DFT results

Formula & Space group & System & Functional & Remark & Result & expt. \\
\hline
InN & F-43m & - & the study of doping limits (r2SCAN+rVV10, against HSE06's band edges) & - & p-type pinning level E_pin − E_VBM 0.06 eV; n-type pinning energy below the CBM -2.49 eV & - \\
Cu12Y4Ba8O25 & Pmmm & O self-interstitial & r²SCAN & - & binding energy E_b of one inserted O atom 1.06 eV; excess volume of the cell with one added O atom over the pristine cell 1.1 Å³; change in total magnetic moment of the cell on adding one O atom 0.33 μB; abs(ΔV) for one added O atom 1.1 Å³ & - \\
CuThCsPo3 & Pnma & - & r2SCAN+rVV10 & - & bulk modulus B_0 20 GPa & - \\
CuSc2As & Cmcm & - & r²SCAN & - & crystal density 4.85 g cm⁻³; energy relative to competing phases 86 meV atom⁻¹; cohesive energy 4.55 eV per atom; DOS at E_F 0.74 per eV per atom & - \\
Sr2SbAs3O12 & P-31m & - & HSE06 & - & E_f -1.84 eV per atom & - \\
Pt3Rh13Ta4 & P4/mmm & - & r²SCAN & - & net magnetization 0.00 μ_B/atom & - \\
AlSi2AsTe6 & R3 & (0001)-oriented surface & r²SCAN & - & surface energy σ 0.04 J m-2 & - \\
Ag6BiO8(CO3) & R3m & - & r2SCAN+rVV10 & the magnetic order is undecided & largest atomic magnetic moment 0.20 μB; μ_0M 0.06 T; unsigned degree of spin polarisation at E_F 0.00 %; min(E_non-FM) − E_FM 0.0 meV per magnetic atom & - \\
YAl3Te6 & P2/m & - & HSE06 & - & computed direct gap E_g^dir 1.57 eV; computed E_gap with SO coupling 1.34 eV & - \\
Zr16Te31 & P3m1 & - & r²SCAN & - & bulk modulus B_0 19 GPa & - \\
ZnMgF4 & Cmcm & (112)-oriented surface & r²SCAN & - & surface energy σ 0.34 J m-2 & - \\
AlNi2Hf2Sb & I-42d & - & r²SCAN & - & crystal density 9.66 g cm⁻³; energy relative to competing phases -44 meV atom⁻¹; cohesive energy 5.40 eV per atom & - \\
NpDy3O8 & I4/mmm & - & r²SCAN & - & shear modulus of elasticity 83 GPa; Young's modulus E 220 GPa & - \\
Na8HfSi6O18 & R-3m & - & HSE06 & - & computed direct gap E_g^dir 6.34 eV & - \\
Ti2FeCo3Ge2 & Pn-3m & (211) surface & r²SCAN & - & surface energy σ 2.36 J m-2 & - \\
CaRh2P & Cmcm & - & r²SCAN & - & shear modulus of elasticity 61 GPa; Young's modulus E 159 GPa & - \\
Hg2Ag2SiSe2S3 & C2 & - & r²SCAN & - & E_f -0.34 eV per atom & - \\
Al14Ca2Sr10O32Te & I-4 & - & r²SCAN & - & bulk modulus B_0 93 GPa & - \\
IrHoSb & P-62m & - & r²SCAN & - & E_f -0.99 eV per atom & - \\
Nb2Ca4O9 & P-3c1 & (0001)-oriented surface & r²SCAN & - & surface energy σ 0.86 J m-2 & - \\
Cd2TeS & P-4m2 & - & HSE06 & - & computed direct gap E_g^dir 1.35 eV; computed E_gap with SO coupling 1.12 eV; crystal density 5.31 g cm⁻³; energy relative to competing phases 43 meV atom⁻¹ & - \\
AuTi2P3O12 & R-3c & - & HSE06 & - & computed direct gap E_g^dir 3.33 eV; crystal density 4.12 g cm⁻³ & - \\
Zn7CuLi24P4 & P3m1 & (0001)-oriented surface & r²SCAN & - & surface energy σ 0.54 J m-2 & - \\
vanadium disilicide & I4/mmm & - & r²SCAN & - & E_f -0.38 eV per atom & VSi2 (P6222): formation enthalpy = -122 kJ/mol (298 K, Knudsen effusion mass spectrometry) \\
SnCa3Te5 & I-4m2 & - & r²SCAN & - & volume per atom 35.8 Å^3/atom & - \\
Gd3SiON3H2 & Cmc21 & - & r²SCAN & - & volume per atom 13.6 Å^3/atom & - \\
Zr4Sc19RbO4 & P-6m2 & - & r²SCAN & - & crystal density 3.84 g cm⁻³; energy relative to competing phases 55 meV atom⁻¹; cohesive energy 4.85 eV per atom; DOS at E_F 0.66 per eV per atom & - \\
CaYAlTiO6 & Pc & - & r²SCAN & - & crystal density 4.68 g cm⁻³; cohesive energy 6.69 eV per atom & - \\
Be3Ac4O9 & R3 & - & r²SCAN & - & hole self-trapping energy 0.76 eV; self-trapped hole level depth 2.17 eV; depth of the self-trapped hole level on O 2.17 eV & - \\
AlGa3N4 & Pm & He interstitial defect & r²SCAN & - & binding energy E_b of one inserted He atom -1.88 eV; excess volume of the cell with one added He atom over the pristine cell 3.1 Å³; change in total magnetic moment of the cell on adding one He atom 0.00 μB & - \\
Ti5Ca2O9 & P-1 & (10-1)-oriented surface, on: cation, u: Ti 3 & r2SCAN+U with 3 eV on Ti & - & CO adsorption energy at a metal or metalloid cation site -1.13 eV; H2O adsorption energy at a metal or metalloid cation site -0.74 eV; cation-site adsorption energy of CO relative to that of H2O -0.39 eV & - \\
In2Th9As8 & R-3m & - & r²SCAN & - & crystal density 9.31 g cm⁻³; energy relative to competing phases 46 meV atom⁻¹; cohesive energy 5.65 eV per atom; DOS at E_F 0.58 per eV per atom & - \\